Relaxed structures from a DFT study of As on N's site at the threading mixed (a+c) dislocation in AlN (P63mc)

They can include metastable forms and reference structures, such as a clean host or a free molecule. Learned potentials proposed many of the starting structures, and made any amorphous part.

The defect in the dipole's cell (Al336AsN335), relaxed in r2SCAN:
672
Lattice="18.421 -18.8895 1.8583 18.7425 18.8895 -2.6399 0 0 9.9566" pbc="T T T"
N 22.886 11.655 -1.555
N 16.706 11.744 -1.477
Al 27.481 7.236 -1.414
N 19.826 11.697 -1.434
N 15.293 14.508 -1.375
Al 25.929 9.854 -1.276
N 18.456 14.418 -1.258
N 21.546 14.373 -1.29
Al 24.43 7.21 -1.084
Al 13.513 9.947 -1.144
Al 26.066 4.584 -1.046
Al 15.116 7.205 -0.996
Al 22.869 9.872 -1.007
Al 24.453 12.518 -1.028
N 20.376 17.091 -0.984
N 17.29 17.151 -0.979
Al 18.26 7.215 -0.885
Al 21.365 7.203 -0.913
Al 16.658 9.923 -0.943
Al 19.784 9.895 -0.897
Al 15.141 12.66 -0.939
Al 27.895 2.039 -0.766
Al 16.838 4.516 -0.795
Al 19.96 4.52 -0.767
Al 23.036 4.523 -0.841
Al 18.296 12.6 -0.802
Al 21.399 12.567 -0.831
Al 34.479 0.973 -0.651
Al 31.405 1.248 -0.675
Al 24.851 1.857 -0.668
Al 18.685 1.822 -0.573
Al 21.773 1.824 -0.596
Al 16.943 15.331 -0.613
Al 20.057 15.278 -0.586
Al 29.576 -0.479 -0.513
Al 23.598 -0.868 -0.37
Al 26.671 -0.784 -0.374
N 31.865 4.672 -0.312
Al 18.89 18 -0.283
Al 25.484 -3.529 -0.093
Al 9.436 0.446 -0.071
Al 33.406 3.7 -0.101
N 30.4 -4.275 -0.005
N 7.099 4.407 -0.011
Al 28.664 -3.444 0.132
Al 3.489 0.848 0.06
Al 6.549 0.759 0.054
Al 27.22 -6.225 0.203
Al 13.168 -3.676 0.233
N 28.977 4.644 0.322
N 8.847 7.103 0.31
Al 5.439 3.512 0.392
N 10.38 4.269 0.486
N 27.434 7.251 0.465
N 10.431 9.926 0.47
Al 30.372 -6.119 0.559
N 8.709 -4.671 0.624
Al 8.625 3.427 0.606
N 25.89 9.88 0.608
Al 11.752 -6.368 0.703
Al 30.545 3.869 0.72
Al 7.207 6.203 0.703
N 11.973 7.119 0.66
N 7.164 -7.279 0.783
N 26.052 4.562 0.834
N 24.41 7.211 0.802
N 13.533 9.95 0.772
N 32.624 -1.586 0.897
Al 29.012 6.401 0.881
N 15.131 7.194 0.916
N 22.846 9.887 0.885
N 24.405 12.555 0.859
Al 10.241 -9.021 0.971
Al 10.26 -3.874 0.989
N 13.682 4.411 0.969
Al 10.372 6.124 1.049
N 18.27 7.209 1.019
N 21.364 7.2 0.982
Al 27.463 9.006 1.035
N 16.667 9.926 0.964
N 19.777 9.904 1.002
N 15.16 12.674 0.97
Al 32.22 -3.41 1.09
N 27.943 1.96 1.117
N 16.858 4.495 1.113
N 19.977 4.506 1.133
N 23.046 4.509 1.052
N 18.284 12.619 1.099
N 21.367 12.592 1.064
Al 8.734 -6.418 1.195
N 5.812 -4.581 1.158
N 31.426 1.387 1.22
N 24.877 1.828 1.232
Al 11.954 8.976 1.205
N 34.489 1.026 1.254
N 12.5 1.611 1.332
N 15.608 1.763 1.319
N 18.707 1.802 1.329
N 21.796 1.804 1.305
Al 25.978 6.348 1.306
N 20.01 15.311 1.314
N 16.906 15.354 1.291
N 29.553 -0.52 1.357
Al 27.62 3.749 1.39
Al 13.562 6.258 1.424
Al 24.403 8.984 1.366
Al 13.526 11.787 1.367
N 7.79 -1.976 1.494
N 20.532 -0.904 1.541
N 23.617 -0.893 1.53
N 26.678 -0.826 1.52
Al 12.164 3.439 1.545
Al 22.926 6.306 1.543
Al 15.083 9.023 1.464
Al 22.904 11.649 1.534
N 4.717 -1.846 1.599
N 11.319 -1.331 1.634
N 14.351 -0.991 1.638
N 17.443 -0.915 1.574
Al 34.25 -0.807 1.596
Al 24.616 3.636 1.644
Al 16.717 6.315 1.6
Al 19.839 6.312 1.636
Al 18.222 9.012 1.582
Al 21.329 8.989 1.55
Al 16.693 11.727 1.593
Al 19.824 11.685 1.645
N 18.846 18.039 1.614
N 19.196 -14.372 1.723
N 22.329 -14.421 1.707
Al 7.373 -3.756 1.721
N 22.358 -3.61 1.747
Al 31.313 -0.508 1.749
Al 15.325 3.583 1.722
Al 15.261 14.457 1.687
N 19.246 -3.608 1.762
N 25.501 -3.573 1.816
N 9.41 0.478 1.791
Al 18.454 3.615 1.78
Al 21.552 3.613 1.757
N 33.381 3.782 1.769
Al 21.533 14.349 1.793
Al 18.435 14.389 1.815
Al 18.829 -17.995 1.94
N 16.147 -14.279 1.879
N 24.089 -11.739 1.928
N 20.943 -6.309 1.876
N 24.096 -6.292 1.925
N 16.166 -3.624 1.868
N 6.558 0.803 1.943
Al 23.381 0.924 1.947
Al 26.482 1.006 1.887
Al 29.583 1.395 1.917
N 20.932 -11.767 1.956
N 17.828 -11.651 1.96
N 19.369 -8.954 2.045
N 22.623 -8.978 2.028
N 17.822 -6.287 1.963
Al 4.382 -3.654 1.973
N 28.684 -3.46 2.03
Al 14.127 0.837 2.014
N 3.507 0.883 1.958
Al 17.201 0.901 1.996
Al 20.289 0.91 1.982
Al 33.036 2 2.025
N 16.307 -8.972 2.125
N 25.737 -9.014 2.064
N 27.241 -6.245 2.112
N 13.145 -3.756 2.1
Al 17.272 17.112 2.095
Al 20.352 17.061 2.091
Al 20.729 -15.318 2.214
N 14.759 -11.61 2.241
N 14.763 -6.334 2.185
Al 19.024 -1.795 2.216
Al 22.113 -1.791 2.195
Al 25.209 -1.746 2.212
Al 28.3 -1.617 2.213
Al 11.17 0.521 2.179
Al 17.649 -15.279 2.293
Al 15.947 -1.815 2.289
Al 9.486 -1.495 2.334
Al 6.337 -1.031 2.276
Al 3.232 -0.938 2.329
N 5.459 3.553 2.298
Al 22.51 -12.656 2.447
Al 20.988 -9.901 2.44
N 13.247 -8.97 2.444
Al 20.824 -4.494 2.382
Al 23.958 -4.471 2.418
Al 12.899 -1.965 2.397
Al 19.337 -12.619 2.469
Al 22.527 -7.156 2.521
Al 19.395 -7.148 2.547
N 30.42 -6.125 2.481
Al 17.734 -4.486 2.462
N 8.639 3.429 2.495
N 30.409 3.706 2.491
Al 16.308 -12.542 2.634
Al 17.85 -9.891 2.626
Al 24.164 -9.94 2.576
Al 25.671 -7.18 2.612
N 11.703 -6.34 2.581
Al 27.134 -4.397 2.567
N 7.236 6.22 2.616
N 11.72 -11.599 2.66
Al 16.33 -7.194 2.692
Al 14.711 -4.544 2.655
Al 8.188 1.586 2.651
Al 5.108 1.724 2.656
Al 2.022 1.786 2.656
Al 27.276 -9.942 2.763
N 10.135 -3.66 2.761
Al 31.954 4.604 2.8
N 28.953 6.363 2.761
N 8.876 8.937 2.819
Al 14.816 -9.856 2.877
N 10.194 -8.997 2.85
Al 28.816 -7.11 2.875
N 27.418 8.98 2.917
Al 13.288 -12.488 3.031
Al 13.283 -7.205 3.006
N 32.171 -3.43 2.971
N 10.427 6.125 2.971
N 8.68 -6.365 3.073
Al 11.695 -4.551 3.096
Al 30.436 -4.29 3.079
Al 7.105 4.369 3.052
N 11.986 8.963 3.121
N 25.925 6.314 3.191
Al 11.775 -9.856 3.26
N 27.521 3.674 3.254
N 13.589 6.243 3.334
N 24.366 8.967 3.254
N 13.549 11.795 3.283
Al 10.254 -7.249 3.443
N 12.146 3.449 3.438
Al 29.088 4.621 3.439
N 22.886 6.282 3.438
Al 8.818 7.089 3.371
N 15.099 9.02 3.374
N 21.31 8.982 3.446
N 22.887 11.654 3.423
N 34.216 -0.771 3.487
N 24.552 3.595 3.535
N 16.713 6.301 3.505
N 19.815 6.295 3.535
N 18.22 9.011 3.484
Al 10.398 9.92 3.53
N 16.705 11.744 3.501
N 19.825 11.696 3.544
N 7.274 -3.672 3.587
N 31.293 -0.524 3.619
N 15.304 3.562 3.628
Al 10.427 4.297 3.572
Al 27.483 7.236 3.564
N 15.292 14.507 3.603
Al 8.827 -4.63 3.741
N 18.42 3.589 3.683
N 21.504 3.581 3.655
Al 11.956 7.129 3.721
Al 25.931 9.853 3.702
N 18.456 14.417 3.72
N 21.547 14.37 3.688
N 18.845 -17.958 3.841
N 23.332 0.885 3.848
N 26.433 0.959 3.789
N 29.538 1.334 3.806
Al 13.507 9.947 3.833
Al 7.212 -7.262 3.881
N 4.316 -3.61 3.864
N 14.101 0.803 3.91
N 17.166 0.867 3.895
N 20.245 0.876 3.882
N 33.024 2.049 3.905
Al 26.066 4.583 3.933
Al 24.431 7.21 3.894
Al 24.454 12.515 3.95
Al 32.625 -1.655 3.968
Al 13.659 4.454 4.03
Al 15.115 7.205 3.982
Al 16.656 9.922 4.035
Al 22.87 9.871 3.972
Al 15.14 12.66 4.039
N 17.289 17.148 3.999
N 20.377 17.086 3.993
N 20.746 -15.282 4.117
N 18.983 -1.829 4.115
N 22.075 -1.824 4.096
N 25.174 -1.788 4.112
N 28.259 -1.679 4.108
N 11.151 0.553 4.054
Al 23.036 4.522 4.138
Al 18.26 7.215 4.093
Al 21.365 7.203 4.066
Al 19.784 9.895 4.082
Al 21.399 12.565 4.147
N 17.656 -15.24 4.187
N 15.908 -1.855 4.184
N 9.428 -1.388 4.236
N 6.279 -0.979 4.177
N 3.179 -0.895 4.228
Al 27.894 2.037 4.213
Al 16.838 4.516 4.184
Al 19.96 4.52 4.212
Al 18.296 12.599 4.176
N 19.338 -12.587 4.344
N 22.521 -12.624 4.329
Al 5.825 -4.605 4.255
N 20.795 -4.514 4.286
N 23.938 -4.498 4.323
N 12.881 -2.02 4.275
Al 34.48 0.974 4.325
Al 31.404 1.248 4.303
Al 24.85 1.856 4.311
N 20.983 -9.891 4.399
N 19.378 -7.159 4.421
N 22.511 -7.168 4.402
N 17.696 -4.517 4.354
Al 12.501 1.677 4.402
Al 15.592 1.794 4.393
Al 18.685 1.821 4.405
Al 21.773 1.823 4.383
Al 16.943 15.329 4.365
Al 20.058 15.274 4.392
N 16.292 -12.516 4.523
N 17.84 -9.886 4.497
N 24.164 -9.939 4.461
N 25.672 -7.197 4.525
N 14.655 -4.581 4.538
N 27.13 -4.434 4.482
Al 29.575 -0.48 4.466
N 8.136 1.649 4.541
Al 17.36 -17.052 4.568
N 16.297 -7.21 4.58
Al 7.738 -2.053 4.593
Al 20.512 -0.885 4.618
Al 23.596 -0.871 4.609
Al 26.668 -0.791 4.606
N 1.978 1.824 4.554
N 5.067 1.769 4.553
Al 4.688 -1.882 4.675
Al 11.29 -1.211 4.73
Al 14.339 -0.948 4.715
Al 17.427 -0.89 4.652
N 31.868 4.675 4.665
Al 18.89 17.994 4.694
Al 19.235 -14.394 4.813
Al 22.351 -14.441 4.794
N 14.785 -9.861 4.762
N 28.845 -7.129 4.792
Al 19.236 -3.588 4.842
Al 22.336 -3.589 4.82
N 13.243 -12.504 4.908
Al 20.946 -11.743 4.862
Al 19.399 -8.961 4.945
Al 22.594 -8.986 4.918
N 13.232 -7.232 4.889
Al 25.473 -3.547 4.887
Al 9.437 0.447 4.908
Al 33.409 3.703 4.877
Al 16.205 -14.315 4.972
Al 24.09 -11.753 5.016
Al 20.938 -6.285 4.974
Al 24.069 -6.282 5.006
N 11.615 -4.631 4.965
N 30.396 -4.277 4.973
Al 16.169 -3.598 4.953
Al 3.49 0.848 5.035
Al 6.55 0.759 5.03
N 7.1 4.412 4.968
Al 17.859 -11.664 5.066
N 11.731 -9.879 5.14
Al 25.701 -9.019 5.136
Al 17.837 -6.277 5.053
Al 28.659 -3.448 5.11
Al 16.353 -8.975 5.22
Al 27.206 -6.234 5.178
Al 13.173 -3.68 5.211
Al 14.815 -11.632 5.334
N 10.199 -7.281 5.322
Al 14.792 -6.316 5.277
N 28.978 4.646 5.3
N 8.843 7.103 5.288
Al 5.439 3.515 5.365
N 27.435 7.252 5.443
N 10.426 9.928 5.444
Al 13.298 -8.982 5.536
Al 30.367 -6.121 5.536
N 10.38 4.271 5.464
N 8.711 -4.675 5.601
Al 8.625 3.431 5.585
N 11.972 7.12 5.639
N 25.892 9.88 5.586
Al 11.759 -6.371 5.68
Al 30.546 3.874 5.696
Al 7.201 6.207 5.688
N 13.53 9.95 5.749
Al 11.781 -11.626 5.759
N 7.166 -7.28 5.761
N 26.052 4.562 5.812
N 24.411 7.211 5.78
N 24.405 12.556 5.837
Al 10.248 -9.022 5.947
N 32.622 -1.588 5.874
N 13.681 4.412 5.947
Al 29.013 6.403 5.859
N 15.13 7.194 5.895
N 16.667 9.926 5.942
N 22.846 9.887 5.863
N 15.159 12.674 5.948
Al 10.262 -3.878 5.966
N 23.046 4.509 6.03
Al 10.37 6.125 6.027
N 18.27 7.209 5.997
N 21.364 7.201 5.961
Al 27.465 9.007 6.012
N 19.777 9.904 5.98
N 21.368 12.592 6.043
N 5.813 -4.584 6.135
Al 32.219 -3.411 6.068
N 27.943 1.961 6.095
N 16.858 4.496 6.091
N 19.977 4.506 6.112
N 18.284 12.618 6.078
Al 8.737 -6.421 6.173
N 34.485 1.02 6.23
N 31.426 1.385 6.198
N 24.877 1.828 6.21
Al 11.95 8.976 6.182
N 29.552 -0.519 6.336
N 12.5 1.611 6.31
N 15.609 1.764 6.297
N 18.707 1.802 6.307
N 21.796 1.804 6.283
Al 25.979 6.348 6.284
Al 24.403 8.985 6.344
Al 13.525 11.787 6.344
N 20.009 15.311 6.292
N 16.906 15.354 6.27
Al 27.621 3.75 6.367
Al 13.561 6.259 6.402
Al 15.082 9.024 6.441
N 17.318 -17.01 6.463
N 7.794 -1.982 6.471
N 20.532 -0.904 6.519
N 23.615 -0.894 6.508
N 26.678 -0.826 6.498
Al 12.164 3.44 6.524
Al 22.926 6.307 6.522
Al 21.329 8.989 6.529
Al 22.904 11.649 6.512
N 4.72 -1.852 6.575
N 11.321 -1.331 6.612
N 14.352 -0.991 6.616
N 17.444 -0.915 6.553
Al 34.249 -0.811 6.573
Al 24.616 3.636 6.622
Al 16.717 6.315 6.579
Al 19.839 6.312 6.614
Al 18.222 9.013 6.56
Al 16.692 11.727 6.571
Al 19.824 11.685 6.623
N 18.846 18.038 6.592
N 19.201 -14.363 6.705
N 22.327 -14.416 6.694
N 20.932 -11.749 6.74
Al 7.375 -3.761 6.698
N 19.25 -3.61 6.742
N 22.354 -3.612 6.725
Al 31.312 -0.508 6.726
Al 15.325 3.584 6.7
Al 21.552 3.613 6.735
N 33.378 3.78 6.748
Al 15.26 14.457 6.665
N 19.38 -8.959 6.822
N 22.611 -8.983 6.801
N 16.168 -3.625 6.845
N 25.498 -3.575 6.793
N 9.412 0.476 6.769
Al 18.454 3.615 6.758
Al 21.533 14.349 6.771
Al 18.434 14.388 6.794
Al 18.829 -17.994 6.916
N 16.149 -14.273 6.858
N 24.08 -11.732 6.928
N 17.829 -6.293 6.943
N 20.946 -6.315 6.877
N 24.09 -6.299 6.907
N 6.565 0.788 6.918
N 3.511 0.87 6.933
Al 23.381 0.924 6.925
Al 26.483 1.007 6.864
Al 29.585 1.399 6.895
N 17.84 -11.643 6.961
N 25.72 -9.014 7.042
Al 4.384 -3.658 6.951
N 28.682 -3.46 7.007
Al 14.128 0.838 6.992
Al 17.201 0.901 6.974
Al 20.289 0.91 6.96
Al 33.035 1.998 7.002
Al 20.989 -9.901 7.083
N 16.328 -8.973 7.106
N 27.238 -6.246 7.088
N 13.147 -3.756 7.078
Al 17.272 17.112 7.074
Al 20.352 17.061 7.07
Al 20.729 -15.319 7.189
N 14.764 -11.61 7.218
N 14.767 -6.335 7.16
Al 19.025 -1.796 7.195
Al 22.112 -1.793 7.173
Al 25.208 -1.747 7.189
Al 28.299 -1.617 7.19
Al 11.171 0.52 7.157
Al 17.652 -15.275 7.266
Al 15.948 -1.816 7.265
Al 9.488 -1.5 7.312
Al 6.341 -1.041 7.253
Al 3.234 -0.947 7.306
N 5.483 3.518 7.269
Al 19.381 -12.596 7.416
Al 22.467 -12.633 7.394
N 13.255 -8.969 7.418
Al 17.737 -4.491 7.434
Al 20.824 -4.5 7.371
Al 23.955 -4.477 7.391
Al 12.9 -1.965 7.374
Al 24.116 -9.911 7.53
Al 19.395 -7.199 7.493
Al 22.531 -7.209 7.471
N 30.418 -6.125 7.459
Al 27.133 -4.398 7.543
N 8.645 3.427 7.475
N 30.406 3.703 7.466
Al 16.316 -12.537 7.618
N 11.723 -11.598 7.638
Al 17.903 -9.863 7.587
Al 25.669 -7.181 7.589
N 11.706 -6.339 7.559
Al 14.713 -4.545 7.631
Al 8.189 1.582 7.626
Al 5.117 1.701 7.631
Al 2.025 1.766 7.633
N 7.237 6.219 7.596
Al 27.267 -9.941 7.733
Al 16.334 -7.195 7.668
N 10.136 -3.659 7.737
N 28.951 6.362 7.739
Al 14.827 -9.855 7.847
N 10.198 -8.996 7.827
Al 31.952 4.601 7.779
N 8.911 8.934 7.792
Al 28.815 -7.111 7.851
N 32.171 -3.43 7.949
N 27.413 8.98 7.896
Al 13.291 -12.486 8.009
Al 13.287 -7.206 7.983
Al 7.109 4.365 8.029
N 10.43 6.123 7.95
N 8.681 -6.365 8.051
Al 11.697 -4.55 8.073
Al 30.436 -4.29 8.057
N 11.997 8.963 8.099
Al 11.78 -9.855 8.236
N 27.521 3.675 8.232
N 25.924 6.314 8.17
N 24.364 8.967 8.233
N 13.591 6.242 8.312
Al 8.822 7.088 8.347
N 13.553 11.795 8.262
Al 10.256 -7.249 8.421
N 12.147 3.449 8.416
Al 29.087 4.62 8.418
N 22.886 6.282 8.416
N 15.102 9.02 8.352
N 21.309 8.982 8.424
N 34.216 -0.772 8.465
N 24.552 3.595 8.513
Al 10.426 4.295 8.549
N 16.713 6.301 8.484
N 19.815 6.295 8.513
N 18.22 9.012 8.462
Al 10.416 9.919 8.511
N 7.275 -3.672 8.564
N 31.293 -0.524 8.597
N 15.304 3.563 8.607
N 21.504 3.582 8.633
Al 8.829 -4.629 8.719
N 18.421 3.59 8.661
Al 11.958 7.128 8.699
N 18.844 -17.967 8.817
N 4.316 -3.61 8.842
N 23.332 0.887 8.826
N 26.435 0.963 8.766
N 29.539 1.335 8.785
Al 7.213 -7.261 8.859
Al 32.625 -1.655 8.946
N 14.101 0.805 8.887
N 17.166 0.869 8.873
N 20.246 0.878 8.861
N 33.024 2.047 8.882
N 11.151 0.554 9.033
Al 13.66 4.453 9.008
N 20.747 -15.309 9.093
N 18.985 -1.825 9.093
N 22.076 -1.822 9.074
N 25.179 -1.777 9.089
N 28.26 -1.676 9.085
N 17.639 -15.263 9.158
Al 5.826 -4.605 9.234
N 15.904 -1.848 9.16
N 9.428 -1.39 9.215
N 6.279 -0.98 9.156
N 3.178 -0.895 9.206
N 19.333 -12.656 9.32
N 22.523 -12.699 9.303
N 17.683 -4.491 9.326
N 20.797 -4.515 9.269
N 23.953 -4.468 9.296
N 12.879 -2.018 9.252
As 20.994 -9.89 9.356
N 19.32 -7.123 9.401
N 22.575 -7.133 9.386
Al 12.5 1.678 9.38
Al 15.592 1.795 9.371
Al 17.354 -17.066 9.544
N 16.291 -12.517 9.502
N 17.777 -9.855 9.491
N 24.234 -9.907 9.451
N 25.693 -7.186 9.507
N 14.648 -4.575 9.516
N 27.136 -4.428 9.461
N 8.134 1.646 9.517
N 1.978 1.822 9.533
N 5.066 1.766 9.531
N 16.276 -7.198 9.562
Al 7.738 -2.053 9.572
Al 17.427 -0.888 9.629
Al 20.513 -0.883 9.596
N 14.748 -9.866 9.734
Al 4.687 -1.881 9.655
Al 11.29 -1.21 9.708
Al 14.337 -0.945 9.692
Al 22.377 -14.503 9.756
Al 19.214 -14.447 9.78
N 28.853 -7.128 9.772
Al 19.236 -3.585 9.817
Al 22.339 -3.586 9.797
Al 16.203 -14.317 9.949
N 13.24 -12.507 9.888
N 13.223 -7.231 9.869
Al 20.939 -6.302 9.929
N 11.61 -4.628 9.943
Al 16.159 -3.585 9.931
Al 20.942 -12.016 10.037
Al 17.869 -11.66 10.023
Al 24.08 -11.748 9.973
Al 17.801 -6.232 10.024
Al 24.106 -6.23 9.975
N 11.719 -9.88 10.118
Al 25.766 -9.012 10.112
Al 22.827 -8.855 10.111
Al 19.184 -8.833 10.137
Al 16.287 -8.967 10.195
Al 14.811 -11.634 10.311
N 10.195 -7.28 10.301
Al 14.775 -6.307 10.258
Al 13.279 -8.982 10.518
Al 11.778 -11.627 10.737
N 17.318 -17.013 11.443
